DFT results

bare wurtzite ZnO(10-10), ligand transfer O* + SOCl2 → O-SOCl* + Cl*, which hands Cl to a top Zn atom (originally bonded to 3 O), 1.34 nm² cell; r2SCAN+rVV10; length of the new Cl-Zn bond in the product 2.27 Å; length of the new S-O bond in the product 1.55 Å